Calculated properties

Compound & Space group & Method & Result \\
\hline
Al$_5$GeP$_4$ & R3m & r2SCAN meta-GGA & D$_{calc}$ 2.60 g/cm^3; decomposition energy (negative if stable) 56 meV/atom; E$_{coh}$ per atom 4.08 eV atom⁻¹; DOS at the Fermi level 0.13 per eV per atom \\
LaCuTe$_2$ & Pnma & r²SCAN+rVV10 & D$_{calc}$ 6.79 g/cm^3; decomposition energy (negative if stable) 41 meV/atom; E$_{coh}$ per atom 4.53 eV atom⁻¹ \\
Rh$_3$PtGe$_4$ & Pm & revTPSS & D$_{calc}$ 10.90 g/cm^3; DOS at the Fermi level 0.25 per eV per atom \\
W$_9$Ru$_2$PtC$_8$ & P-6m2 & r2SCAN meta-GGA & D$_{calc}$ 15.76 g/cm^3; decomposition energy (negative if stable) 78 meV/atom; E$_{coh}$ per atom 7.66 eV atom⁻¹; DOS at the Fermi level 0.37 per eV per atom \\
Al3O3(BO3) & Pm & r2SCAN meta-GGA & D$_{calc}$ 2.91 g/cm^3; decomposition energy (negative if stable) 50 meV/atom; E$_{coh}$ per atom 6.49 eV atom⁻¹ \\
GaClF$_2$ & P4/ncc & optB86b-vdW & D$_{calc}$ 3.37 g/cm^3; decomposition energy (negative if stable) 102 meV/atom \\
K$_2$ZnZrSeS$_3$ & P1 & r2SCAN meta-GGA & D$_{calc}$ 2.89 g/cm^3; decomposition energy (negative if stable) 83 meV/atom; E$_{coh}$ per atom 3.96 eV atom⁻¹ \\
Rb3Cr7O12 & C2/m & r2SCAN meta-GGA & D$_{calc}$ 5.16 g/cm^3; decomposition energy (negative if stable) -2 meV/atom; E$_{coh}$ per atom 5.02 eV atom⁻¹ \\